First-principles data

Compound & Symmetry & Method & Result \\
\hline
SnGe3 & P-4m2 & r2SCAN meta-GGA & bulk resistivity times mean free path along the axis where the product is largest 532 ×10⁻¹⁶ Ω m² \\
Cu7Ni5La & Imm2 & r2SCAN meta-GGA & bulk resistivity times mean free path along the axis where the product is largest 16.2 ×10⁻¹⁶ Ω m² \\
AlIrRh2 & I4/mmm & r2SCAN meta-GGA & bulk resistivity times mean free path along the axis where the product is largest 19.1 ×10⁻¹⁶ Ω m² \\
GaAuY & P6_3/mmc & r2SCAN meta-GGA & bulk resistivity times mean free path along the axis where the product is largest 20.1 ×10⁻¹⁶ Ω m² \\
Dy3Al2 & P42/mnm & r2SCAN meta-GGA & bulk resistivity times mean free path along the axis where the product is largest 59.9 ×10⁻¹⁶ Ω m² \\
AlGa5Y & P4/mmm & r2SCAN meta-GGA & bulk resistivity times mean free path along the axis where the product is largest 13.4 ×10⁻¹⁶ Ω m² \\
Rh6CrV & P4/mmm & r2SCAN meta-GGA & bulk resistivity times mean free path along the axis where the product is largest 8.48 ×10⁻¹⁶ Ω m² \\
Ti3Zn & I4/mmm & r2SCAN meta-GGA & bulk resistivity times mean free path along the axis where the product is largest 23.1 ×10⁻¹⁶ Ω m² \\
GaTi2C & R3m & r2SCAN meta-GGA & bulk resistivity times mean free path along the axis where the product is largest 124 ×10⁻¹⁶ Ω m² \\
PtPd9Co2 & P4/mmm & r2SCAN meta-GGA & bulk resistivity times mean free path along the axis where the product is largest 12.6 ×10⁻¹⁶ Ω m²; spin polarization of the current 32 % \\
Cu2YLiAs2 & P-3m1 & r2SCAN meta-GGA & bulk resistivity times mean free path along the axis where the product is largest 120 ×10⁻¹⁶ Ω m² \\
AuPt2Ni & P4mm & r2SCAN meta-GGA & bulk resistivity times mean free path along the axis where the product is largest 10.9 ×10⁻¹⁶ Ω m²; spin polarization of the current 34 % \\